Simulation summary

## hexagonal SrTa₄O₁₁ (P6₃22, hexagonal), Na replacing Ta (site 1 of 2), 1 in 8
r²SCAN results
substitution energy: 14.34 eV

## L12 TiCo₃, Mn replacing Ti, 1 in 8
r²SCAN results
remark: doubtful
density of states N(E) averaged over approximately EF ± 0.4 eV: 0.741 states/eV per atom
spin polarisation near the Fermi level: -81.00 %
net magnetic moment of the simulation cell (spin only): 29.66 Bohr magnetons
maximum site-projected spin moment: 3.627 Bohr magnetons

## tetragonal Co₃Al (I4/mmm, tetragonal)
LDA results
net magnetization: 0.92 μB/atom

## orthorhombic LiGdO₂ (Pnma, orthorhombic), (0 0 1) slab, 7.9 Å film
r²SCAN results
remark: doubtful: it includes the strain energy of another functional's geometry
γ_surf: 1.93 J/m²

## HgBr2 (P-3m1)
r2SCAN+D3(BJ) results
lattice parameter a: 4.056 Å
c-axis length: 6.261 Å

## AgCuIn4 (Fmmm)
r2SCAN+D3(BJ)-ATM results
density of states N(E) averaged over approximately EF ± 0.4 eV: 0.337 states/eV per atom

## tetragonal MgVRu₂ (P4/mmm, tetragonal)
r2SCAN+rVV10 results
remark: doubtful: it includes the strain energy of another functional's geometry
formation energy: -0.25 eV atom⁻¹

## BaAuAl6 (P4/mmm), neutral Al vacancy (5-fold site), 32-atom cell, from the pure elements
vdW-DF-cx results
remark: doubtful: it includes the strain energy of another functional's geometry
ΔEf: 1.51 eV

## cubic MnCoPtGa (F-43m, cubic)
HSEsol results
computed VBM–CBM gap: 0.00 eV

## monoclinic Mo₂AsS₂ (P2₁/m, monoclinic)
SevenNet-l3i5 (machine-learned potential) results
atomic volume: 17.2 A^3/atom

## tetragonal SrIr₄Ga₂Ge₄ (I-42m, tetragonal)
SevenNet-0 (machine-learned potential) results
polycrystalline shear modulus in the Voigt-Reuss-Hill approximation: 29.02 GPa
polycrystalline Young's modulus (Hill): 81.39 GPa
C11: 171.2 GPa
C12: 108.6 GPa
C13: 125.6 GPa
C33: 197.3 GPa

## orthorhombic Cd₄SSe₃ (Pmm2, orthorhombic), Cl replacing S, 1 in 4
r2SCAN+D3(BJ) results
remark: doubtful
substitution energy: 0.63 eV

## orthorhombic BeB₂C₂ (Pmmn, orthorhombic), neutral B-on-C antisite defect (site 1 of 3), 40-atom cell, from the pure elements
r²SCAN results
ΔEf: 2.59 eV

## hexagonal YH₃O₃, (0001) slab, 5.2 Å film
HSE results
valence band maximum below the vacuum level: 6.57 eV

## monoclinic BiSb₃Se₂Te₄ (Pm, monoclinic)
HSE06+D3 results
theoretical density: 6.663 g/cc
avg. NN distance rNN: 2.950 Å
lattice parameter a: 7.294 Å
length of lattice vector b: 4.200 Å
c-axis length: 10.40 Å
conventional-cell β: 103.6 deg

## monoclinic BaCa₇Pb₁₆ (Pm, monoclinic)
HSE results
formation energy: -0.38 eV atom⁻¹

## L12 PtNi₃, Si replacing Ni, 1 in 24
PBEsol+DMFT results
long-time d-shell moment in the paramagnet (maximum over sites): 0.342 Bohr magnetons
maximum short-time (τ = 0) d-shell moment: 1.057 Bohr magnetons

## monoclinic SrMg₂Bi₂ (C2/m, monoclinic), (1 1 0) slab, 9.0 Å film
r2SCAN+D4 results
γ_surf: 0.53 J/m²

## trigonal RbKPb₂As₂ (P3m1, trigonal)
HSEsol results
computed width of the largest electronic gap close to EF: 0.619 eV
computed E_LUMO − E_HOMO: 0.619 eV

## rhombohedral Ge₂SiC (R3m, rhombohedral)
r²SCAN results
lattice parameter a: 3.574 Å
c-axis length: 36.20 Å

## BaCu2O2 (I41/amd), Mn substituting for Cu, 1 in 12
r²SCAN results
substitution energy: -0.28 eV

## K2HfH4F2 (Amm2)
SevenNet-l3i5 (machine-learned potential) results
atomic volume: 13.8 A^3/atom

## trigonal W₂SSeTe₂ (P3m1, trigonal), neutral Se-site vacancy, 24-atom cell, from the pure elements
r²SCAN results
remark: doubtful: it includes the strain energy of another functional's geometry
ΔEf: 3.66 eV

## monoclinic PbSnSe₃ (C2, monoclinic)
GGA-PBEsol results
density of states N(E) averaged over approximately EF ± 0.4 eV: 0.257 states/eV per atom